Computed values

We ran LAK on r²SCAN geometries on an O atom (bonded to 2 Ga and 2 Zn at 1.82 to 2.31 Å) in amorphous In-Ga-Zn oxide (In:Ga:Zn = 1:4:1) (defect-free, quenched sample 3) (remark: such values missed their lab check; a learned potential made the glass; the sign means little, as η is near 1) and found that its C_Q(¹⁷O) is -4.14 MHz.

When an O atom (bonded to 2 In and 1 Ga at 1.82 to 2.11 Å) in indium gallium oxide (amorphous, 3 In per 1 Ga) (defect-free, quenched sample 7) is calculated with LAK on r²SCAN geometries (remark: such values missed their lab check; a learned potential made the glass), the C_Q(¹⁷O) is 5.03 MHz.

We ran LAK on r²SCAN geometries on an O atom (bonded to 1 Ga and 3 Zn at 1.89 to 2.08 Å) in gallium zinc oxide (amorphous, 1 Ga per 5 Zn) (defect-free, quenched sample 6) (remark: such values missed their lab check; a learned potential made the glass) and found that its C_Q(¹⁷O) is 1.90 MHz.

When an O atom (bonded to 2 Ga and 1 Zn; 3.13 Å from the defect) at interstitial H (charge -1; as a hydroxyl; nearest metals Zn at 2.3 Å, Ga at 2.5 Å, In at 2.7 Å, In at 3.0 Å and Ga at 3.1 Å) in amorphous In-Ga-Zn-O (In:Ga:Zn = 2:3:1) is calculated with r²SCAN (remark: such values missed their lab check; a learned potential made the glass; it may ionize in a larger cell; metals trap two of the electrons, and in HSE06 such forms are almost never as stable as charge +1; includes a lasting rearrangement of the glass), the C_Q(¹⁷O) is 5.61 MHz and the asymmetry parameter of the nuclear quadrupole interaction is 0.53.

When an O atom (bonded to 4 Zn; 3.15 Å from the defect) at an O vacancy holding one H (charge +1; as H on metal; the missing O was bonded to 4 Zn; nearest metals Zn at 1.9 Å, Zn at 2.0 Å, Zn at 2.2 Å, Zn at 2.3 Å and Zn at 2.7 Å) in indium zinc oxide (amorphous, 1 In per 5 Zn) is calculated with r²SCAN (remark: such values missed their lab check; a learned potential made the glass), the C_Q(¹⁷O) is 3.07 MHz and the asymmetry parameter of the nuclear quadrupole interaction is 0.66.

We ran r²SCAN on an O atom (of a hydroxyl; neighbours In at 2.22 Å (which has 6 O), In at 2.24 Å (4 O), In at 2.46 Å (6 O); H at 1.004 Å; 1.0 Å from the defect) at interstitial H (charge -1; as a hydroxyl; nearest metals In at 2.5 Å, In at 2.6 Å, In at 2.7 Å, In at 2.8 Å and In at 2.9 Å) in In2O3 with an amorphous structure (remark: such values missed their lab check; a learned potential made the glass; it may ionize in a larger cell; metals trap two of the electrons, and in HSE06 such forms are almost never as stable as charge +1; includes a lasting rearrangement of the glass) and found that its C_Q(¹⁷O) is -3.66 MHz and its asymmetry parameter of the nuclear quadrupole interaction is 0.23.

We ran HSE06 on r²SCAN geometries on an O atom (bonded to 2 Ga; 3.56 Å from the defect) at an O vacancy (charge 0; the missing O was bonded to 2 In and 1 Ga; nearest metals Ga at 1.5 Å, In at 1.8 Å, In at 2.3 Å, Ga at 3.4 Å and Ga at 3.4 Å) in indium gallium oxide (amorphous, 1 In per 2 Ga) (remark: such values missed their lab check; a learned potential made the glass; the sign means little, as η is near 1) and found that its C_Q(¹⁷O) is -5.32 MHz.

When an O atom (bonded to 3 Ga; 3.56 Å from the defect) at an O vacancy (charge +2; the missing O was bonded to 3 Ga; nearest metals Ga at 1.8 Å, Ga at 1.9 Å, Ga at 2.6 Å, Ga at 3.2 Å and Ga at 3.3 Å) in gallium zinc oxide (amorphous, 5 Ga per 1 Zn) is calculated with HSE06 on r²SCAN geometries (remark: such values missed their lab check; a learned potential made the glass; includes a lasting rearrangement of the glass), the C_Q(¹⁷O) is 5.87 MHz.

When an O atom (bonded to 1 In, 1 Ga and 2 Zn; 1.86 Å from the defect) at interstitial H (charge +1; as a hydroxyl; nearest metals In at 2.6 Å, In at 2.6 Å, In at 2.6 Å, Zn at 2.7 Å and Zn at 3.0 Å) in amorphous InGaZnO4 (cooled at 3 K/ps) is calculated with r²SCAN (remark: such values missed their lab check; a learned potential made the glass), the C_Q(¹⁷O) is 2.26 MHz and the asymmetry parameter of the nuclear quadrupole interaction is 0.89.

When an O atom (bonded to 3 Ga at 1.88 to 1.93 Å) in Ga2O3 with an amorphous structure (defect-free, quenched sample 5) is calculated with LAK on r²SCAN geometries (remark: such values missed their lab check; a learned potential made the glass), the C_Q(¹⁷O) is 4.70 MHz.

We ran LAK on r²SCAN geometries on an O atom (bonded to 2 In and 1 Zn; to 2 In and 2 Zn without the defect; 2.56 Å from the defect) at an O vacancy (charge +2; the missing O was bonded to 4 In and 1 Zn; nearest metals Zn at 2.3 Å, In at 2.4 Å, In at 2.4 Å, In at 2.5 Å and In at 2.8 Å) in amorphous In-Zn oxide (In:Zn = 2:1) (remark: such values missed their lab check; a learned potential made the glass; includes a lasting rearrangement of the glass) and found that its C_Q(¹⁷O) is 5.11 MHz.

When an O atom (bonded to 2 Ga and 2 Zn; 2.48 Å from the defect) at an O vacancy (charge 0; the missing O was bonded to 2 Ga and 1 Zn; nearest metals Ga at 1.2 Å, Ga at 1.7 Å, Zn at 2.7 Å, Ga at 3.1 Å and Zn at 3.3 Å) in gallium zinc oxide (amorphous, 1 Ga per 1 Zn) is calculated with r²SCAN (remark: such values missed their lab check; a learned potential made the glass), the C_Q(¹⁷O) is -3.08 MHz and the asymmetry parameter of the nuclear quadrupole interaction is 0.49.

When an O atom (bonded to 2 In and 1 Ga; 2.51 Å from the defect) at interstitial H (charge -1; as H on metal; nearest metals In at 1.8 Å, Ga at 2.3 Å, In at 2.9 Å, In at 2.9 Å and In at 3.7 Å) in amorphous In-Ga-Zn-O (In:Ga:Zn = 10:1:1) is calculated with LAK on r²SCAN geometries (remark: such values missed their lab check; a learned potential made the glass; usually not the lowest form at this charge), the C_Q(¹⁷O) is 4.67 MHz.

When an O atom (bonded to 2 In and 1 Ga; 2.92 Å from the defect) at interstitial H (charge +1; as a hydroxyl; nearest metals In at 2.6 Å, In at 2.7 Å, In at 2.7 Å, Ga at 2.8 Å and In at 3.0 Å) in amorphous In-Ga-Zn oxide (In:Ga:Zn = 3:2:1) is calculated with LAK on r²SCAN geometries (remark: such values missed their lab check; a learned potential made the glass), the C_Q(¹⁷O) is 4.95 MHz.

When an O atom (bonded to 3 Ga; 2.42 Å from the defect) (the lower in coupling of 2 such) at an O vacancy with two H 4.2 and 7.2 Å away (charge +2; as one H on metal and a hydroxyl; the missing O was bonded to 3 Ga; the metals nearest to the vacant site are Ga at 1.9 Å, Ga at 2.2 Å, Ga at 2.3 Å, Ga at 3.0 Å and Ga at 3.0 Å) in indium gallium oxide (amorphous, 1 In per 5 Ga) is calculated with HSE06 on r²SCAN geometries (remark: such values missed their lab check; a learned potential made the glass), the C_Q(¹⁷O) is 5.64 MHz.

When an O atom (bonded to 2 Ga and 2 Zn; 2.90 Å from the defect) at interstitial H (charge -1; as H on metal; nearest metals Zn at 1.6 Å, In at 2.2 Å, Zn at 2.6 Å, Ga at 2.7 Å and Ga at 3.1 Å) in amorphous In-Ga-Zn-O (In:Ga:Zn = 1:3:6) is calculated with r²SCAN (remark: such values missed their lab check; a learned potential made the glass; usually not the lowest form at this charge; includes a lasting rearrangement of the glass), the C_Q(¹⁷O) is 4.46 MHz and the asymmetry parameter of the nuclear quadrupole interaction is 0.61.

We ran LAK on r²SCAN geometries on an O atom (bonded to 1 Ga and 2 Zn at 1.88 to 1.89 Å) in gallium zinc oxide (amorphous, 1 Ga per 2 Zn) (defect-free, quenched sample 6) (remark: such values missed their lab check; a learned potential made the glass; the sign means little, as η is near 1) and found that its C_Q(¹⁷O) is 3.44 MHz.

We ran HSE06 on r²SCAN geometries on an O atom (bonded to 2 In and 1 Ga; 2.45 Å from the defect) at an O vacancy holding one H (charge +1; as H on metal; the missing O was bonded to 2 In and 2 Ga; nearest metals Ga at 2.0 Å, In at 2.0 Å, In at 2.2 Å, Ga at 2.5 Å and Ga at 3.7 Å) in indium gallium oxide (amorphous, 2 In per 1 Ga) (remark: such values missed their lab check; a learned potential made the glass) and found that its C_Q(¹⁷O) is 4.78 MHz.

When an O atom (bonded to 3 In and 1 Zn; 3.91 Å from the defect) at an O vacancy holding one H (charge -1; as H on metal; the missing O was bonded to 3 In and 1 Zn; nearest metals In at 2.0 Å, Zn at 2.2 Å, In at 2.3 Å, In at 2.3 Å and Ga at 3.0 Å) in amorphous In-Ga-Zn oxide (In:Ga:Zn = 3:1:1) is calculated with r²SCAN (remark: such values missed their lab check; a learned potential made the glass; it may ionize in a larger cell; metals trap two of the electrons, and in HSE06 such forms are almost never as stable as charge +1; includes a lasting rearrangement of the glass), the C_Q(¹⁷O) is -0.87 MHz and the asymmetry parameter of the nuclear quadrupole interaction is 0.41.

When an O atom (bonded to 2 In and 1 Ga; to 3 In and 1 Ga without the defect; 2.63 Å from the defect) at interstitial H (charge -1; as a hydroxyl; nearest metals In at 2.6 Å, In at 2.7 Å, In at 2.8 Å, Zn at 3.2 Å and In at 3.2 Å) in amorphous In-Ga-Zn-O (In:Ga:Zn = 4:1:1) is calculated with r²SCAN (remark: such values missed their lab check; a learned potential made the glass; it may ionize in a larger cell; metals trap two of the electrons, and in HSE06 such forms are almost never as stable as charge +1), the C_Q(¹⁷O) is 4.19 MHz and the asymmetry parameter of the nuclear quadrupole interaction is 0.54.

When an O atom (bonded to 1 Ga and 2 Zn; 3.66 Å from the defect) at interstitial H (charge -1; as a hydroxyl; nearest metals Zn at 2.5 Å, Ga at 2.5 Å, Zn at 2.6 Å, Ga at 2.7 Å and Zn at 2.8 Å) in amorphous In-Ga-Zn-O (In:Ga:Zn = 1:1:2) is calculated with HSE06 on r²SCAN geometries (remark: such values missed their lab check; a learned potential made the glass; metals trap two of the electrons, and in HSE06 such forms are almost never as stable as charge +1; includes a lasting rearrangement of the glass), the C_Q(¹⁷O) is 4.94 MHz.

When an O atom (bonded to 3 In; 2.87 Å from the defect) at an O vacancy (charge 0; the missing O was bonded to 3 In; nearest metals In at 1.8 Å, In at 1.9 Å, In at 2.2 Å, Zn at 3.4 Å and Zn at 3.5 Å) in amorphous In-Zn oxide (In:Zn = 5:1) is calculated with LAK on r²SCAN geometries (remark: such values missed their lab check; a learned potential made the glass; it may ionize in a larger cell; includes a lasting rearrangement of the glass; the sign means little, as η is near 1), the C_Q(¹⁷O) is 2.65 MHz.

When an O atom (bonded to 1 Ga and 2 Zn; 3.33 Å from the defect) at interstitial H (charge +1; as a hydroxyl; nearest metals Ga at 2.3 Å, Ga at 2.5 Å, Ga at 2.5 Å, Ga at 2.7 Å and Zn at 2.8 Å) in gallium zinc oxide (amorphous, 2 Ga per 1 Zn) is calculated with HSE06 on r²SCAN geometries (remark: such values missed their lab check; a learned potential made the glass; includes a lasting rearrangement of the glass), the C_Q(¹⁷O) is 5.61 MHz.

When an O atom (bonded to 3 In; 3.33 Å from the defect) at an O vacancy holding two H (charge +2; as one H on metal and a hydroxyl; the missing O was bonded to 2 In and 1 Ga; nearest metals Ga at 1.8 Å, In at 2.3 Å, In at 2.9 Å, In at 3.7 Å and Ga at 3.7 Å) in indium gallium oxide (amorphous, 1 In per 1 Ga) is calculated with r²SCAN (remark: such values missed their lab check; a learned potential made the glass), the C_Q(¹⁷O) is 5.76 MHz and the asymmetry parameter of the nuclear quadrupole interaction is 0.44.